DFT results

Calculations on the (001) TaNbGe surface in Pnma, No. 62 (4.2 Å film) with HSE06 (remark: doubtful: it includes the strain energy of another functional's geometry) yield a surface energy per unit area of 2.39 J m-2. With r2SCAN+rVV10, we obtain for the (100) LaO2 surface in Immm, No. 71 (11.1 Å film) a surface energy per unit area of 1.42 J m-2. With HSE06, we obtain for the (11-20) Co2Ag3Cu surface in P3m1, No. 156 (8.1 Å film) (remark: doubtful: it includes the strain energy of another functional's geometry) a surface energy per unit area of 0.77 J m-2. Calculations on the (010) MgTi5N6 surface in C2/m, No. 12 (8.9 Å film) with HSE06 (remark: doubtful: it includes the strain energy of another functional's geometry) yield a surface energy per unit area of 3.34 J m-2.